With ωB97M-V/SMD//B3LYP-D4, we obtain for the aqueous cleavage of the Ti-O bond of Ti(OH)3-OTi(OH)3 (a cluster model of TiO2) by OH⁻ (no further explicit waters, etchant at 1 mol/L, hydrolysis) (remark: this method missed its lab check; the change with temperature is unreliable; the metal has fewer neighbors than in many solids, so may react far more easily than its film; the metal may hold too few waters; with so few waters the barrier may be far off; ωB97M-V's barriers on metals are below measured ones; forms with a further bridge, which can be much lower, were left out) an effective activation Gibbs energy at 80 °C (maximum rise above the lowest preceding minimum, reactants included) of 31.4 kJ/mol and a base-10 logarithm of the per-bond Eyring rate in s⁻¹ at 80 °C and an etchant concentration of 1 mol L⁻¹ of 8.2.

Calculations on the aqueous cleavage of the Ge-O bond of GeF3-OGe(OH)3 (a cluster model of GeO2) by HF2⁻ (3 further explicit waters, etchant at 1 mol/L, associative path) with ωB97M-V/SMD//B3LYP-D4 (remark: this method missed its lab check; the change with temperature is unreliable) yield a ΔG‡ at 80 °C (maximum rise in G from the reactants or any prior on- or off-path minimum) of 55.9 kJ/mol and a base-10 logarithm of the per-bond Eyring rate in s⁻¹ at 80 °C and an etchant concentration of 1 mol L⁻¹ of 4.6.

Calculations on the Si(C₂H₅)(CH₃)₂-OSiH₃ cluster (model of a silylated oxide or low-k film) undergoing Si-O bond scission by H₃O⁺ acid hydrolysis in water (3 further explicit waters, etchant at 1 mol/L, direct path with no adduct) with ωB97M-V/SMD//B3LYP-D4 (remark: this method missed its lab check; the change with temperature is unreliable; probably too high, as the hydronium must stay beside the bond) yield an effective activation Gibbs energy at 80 °C (maximum rise above the lowest preceding minimum, reactants included) of 107.3 kJ/mol, a base-10 logarithm of the per-bond Eyring rate in s⁻¹ at 80 °C and an etchant concentration of 1 mol L⁻¹ of -3.0, an effective activation Gibbs energy at 160 °C (maximum rise above the lowest preceding minimum, reactants included) of 121.1 kJ/mol and a base-10 logarithm of the per-bond Eyring rate in s⁻¹ at 160 °C and an etchant concentration of 1 mol L⁻¹ of -1.6.

Calculations on the aqueous cleavage of the Si-O bond of Si(C2H5)(CH3)2-OSiH3 (a cluster model of a silylated oxide or low-k film) by HF with H3O⁺ (3 further explicit waters, etchant at 1 mol/L, its parts already together, direct path with no adduct) with ωB97M-V/SMD//B3LYP-D4 (remark: this method missed its lab check; the change with temperature is unreliable) yield an effective activation Gibbs energy at 80 °C (maximum rise above the lowest preceding minimum, reactants included) of 89.5 kJ/mol and a log10 k (Eyring, per bond, k in s⁻¹, 80 °C, 1 M preassociated etchant) of -0.4.

With ωB97M-V/SMD//B3LYP-D4, we obtain for the aqueous cleavage of the Al-N bond of Al(NH2)2(NH3)-NHAl(NH2)2(NH3) (a cluster model of AlN) by H3PO4 (3 further explicit waters, etchant at 1 mol/L, a path on which the metal first binds the new group) (remark: this method missed its lab check; the change with temperature is unreliable; the metal has fewer neighbors than in many solids, so may react far more easily than its film; the metal may hold too few waters; ωB97M-V's barriers on metals are below measured ones; forms with a further bridge, which can be much lower, were left out) an effective activation Gibbs energy at 80 °C (maximum rise above the lowest preceding minimum, reactants included) of 58.6 kJ/mol, a base-10 logarithm of the per-bond Eyring rate in s⁻¹ at 80 °C and an etchant concentration of 1 mol L⁻¹ of 4.2, an effective activation Gibbs energy at 160 °C (maximum rise above the lowest preceding minimum, reactants included) of 58.2 kJ/mol and a base-10 logarithm of the per-bond Eyring rate in s⁻¹ at 160 °C and an etchant concentration of 1 mol L⁻¹ of 5.9.

Calculations on cleavage of the Si-H bond of SiH-H by HF₂⁻ in aqueous solution, at an edge of a ten-atom cage cut from bulk Si and H-terminated to mimic a (100) face (3 further explicit waters, etchant at 1 mol/L, associative path) with ωB97M-V/SMD//B3LYP-D4 (remark: this method missed its lab check; the change with temperature is unreliable) yield an effective activation Gibbs energy at 80 °C (maximum rise above the lowest preceding minimum, reactants included) of 90.9 kJ/mol and a base-10 logarithm of the per-bond Eyring rate in s⁻¹ at 80 °C and an etchant concentration of 1 mol L⁻¹ of -0.6.

Calculations on the aqueous cleavage of the Si-Ge bond of Si(GeH3)2(OH)-GeH3 (a cluster model of SiGe) by OH⁻ with N(CH3)4⁺ (3 further explicit waters, etchant at 1 mol/L, its parts already together, associative path) with ωB97M-V/SMD//B3LYP-D4 (remark: this method missed its lab check; the change with temperature is unreliable; ωB97M-V's barriers for Ge and SiGe are far above those from measured etch rates) yield an effective activation Gibbs energy at 80 °C (maximum rise above the lowest preceding minimum, reactants included) of 57.3 kJ/mol and a log10 k (Eyring, per bond, k in s⁻¹, 80 °C, 1 M preassociated etchant) of 4.4.

Calculations on the attack of aqueous OH⁻, accompanied by N(CH₃)₄⁺, that breaks the Ge–Ge bond of the Ge cluster model Ge(GeH₃)₂(OH)-GeH₃ (3 further explicit waters, etchant at 1 mol/L, its parts already together, direct path with no adduct) with ωB97M-V/SMD//B3LYP-D4 (remark: this method missed its lab check; the change with temperature is unreliable; ωB97M-V's barriers for Ge and SiGe are far above those from measured etch rates) yield an effective activation Gibbs energy at 80 °C (maximum rise above the lowest preceding minimum, reactants included) of 84.7 kJ/mol and a log10 k (Eyring, per bond, k in s⁻¹, 80 °C, 1 M preassociated etchant) of 0.3.

Calculations on the aqueous cleavage of the Hf-O bond of Hf(OH)3-OHf(OH)3 (a cluster model of HfO2) by F⁻ (3 further explicit waters, etchant at 1 mol/L, a path on which the metal first binds the new group) with ωB97M-V/SMD//B3LYP-D4 (remark: this method missed its lab check; the change with temperature is unreliable; the metal has fewer neighbors than in many solids, so may react far more easily than its film; the metal may hold too few waters; ωB97M-V's barriers on metals are below measured ones; forms with a further bridge, which can be much lower, were left out) yield an effective activation Gibbs energy at 80 °C (maximum rise above the lowest preceding minimum, reactants included) of 60.0 kJ/mol and a base-10 logarithm of the per-bond Eyring rate in s⁻¹ at 80 °C and an etchant concentration of 1 mol L⁻¹ of 4.0.

Calculations on HF-mediated Al–As bond scission in the AlAs model cluster Al(OH)₂(H₂O)-AsH₂ in water (3 further explicit waters, etchant at 1 mol/L, a path on which the metal first binds the new group) with ωB97M-V/SMD//B3LYP-D4 (remark: this method missed its lab check; the change with temperature is unreliable; the metal has fewer neighbors than in many solids, so may react far more easily than its film; the metal may hold too few waters; ωB97M-V's barriers on metals are below measured ones) yield an effective activation Gibbs energy at 80 °C (maximum rise above the lowest preceding minimum, reactants included) of 53.7 kJ/mol and a base-10 logarithm of the per-bond Eyring rate in s⁻¹ at 80 °C and an etchant concentration of 1 mol L⁻¹ of 4.9.

Calculations on the aqueous cleavage of the Si-Ge bond of SiH2(OH)-GeH3 (a cluster model of SiGe) by HF2⁻ with NH4⁺ (3 further explicit waters, etchant at 1 mol/L, its parts already together, associative path) with ωB97M-V/SMD//B3LYP-D4 (remark: this method missed its lab check; the change with temperature is unreliable; ωB97M-V's barriers for Ge and SiGe are far above those from measured etch rates) yield an effective activation Gibbs energy at 80 °C (maximum rise above the lowest preceding minimum, reactants included) of 67.4 kJ/mol and a log10 k (Eyring, per bond, k in s⁻¹, 80 °C, 1 M preassociated etchant) of 2.9.

With ωB97M-V/SMD//B3LYP-D4, we obtain for Si-O bond breaking by H2O in the water-solvated Si(OH)F₂-OSiH₃ cluster model of SiO₂ (6 further explicit waters, in pure water, associative path) (remark: this method missed its lab check; the change with temperature is unreliable) an effective activation Gibbs energy at 80 °C (maximum rise above the lowest preceding minimum, reactants included) of 43.2 kJ/mol, a log10 of the Eyring rate constant per bond (s⁻¹) in pure water at 80 °C of 6.5, an effective activation Gibbs energy at 160 °C (maximum rise above the lowest preceding minimum, reactants included) of 58.0 kJ/mol and a log10 of the Eyring rate constant per bond (s⁻¹) in pure water at 160 °C of 6.0.